Computed values

At the hybrid DFT (HSE06) level, an O atom (bonded to 1 H at 0.99 Å and 2 Si at 1.74 to 1.75 Å; bonded to the added H; 3.5 Å into the amorphous SiO2 from the interface) at interstitial H (charge +1; 4.3 Å into the amorphous SiO2 from the interface) in a stack of SiO<sub>2</sub>/Si(110) stack (remark: one small model of the interface) shows an intrinsic-atomic-orbital (IAO) charge of O (ground state) of -0.74 e.

According to hybrid DFT (HSE06), an O atom (bonded to 1 H at 0.97 Å and 2 Hf at 2.08 to 2.10 Å; bonded to the added H; 1.6 Å into the amorphous HfO2 from the SiO2/HfO2 interface nearest the channel's lower face) at interstitial H (charge +1; 1.0 Å into the amorphous HfO2 from the SiO2/HfO2 interface nearest the channel's lower face) in a stack of HfO2/SiO2 on Si(110) (remark: one small model of the interface) has an intrinsic-atomic-orbital (IAO) charge of O (ground state) of -0.74 e.